At the r2SCAN level, a ruthenium-on-rhodium substitution in RhPd$_2$ in I4/mmm (1 of 9 replaced) shows a substitution energy of 0.24 eV.
According to rev-vdW-DF2, In substituting for Si in BeAg2SiS4 in I-4 (1 in 5) (remark: doubtful: it includes the strain energy of another functional's geometry) has a substitution energy of 1.40 eV.
At the r2SCAN+D3(BJ) level, a germanium-on-gallium substitution in SrGaSiH in P3m1 (1 of 9 replaced) shows a calculated widest gap near the Fermi level of 0.576 eV and a calculated gap between filled and empty levels of 0.000 eV.
At the r2SCAN level, In$_3$Ga$_3$AsP$_5$ in Pm (remark: doubtful) shows a mean electron mass of 0.13 m_e.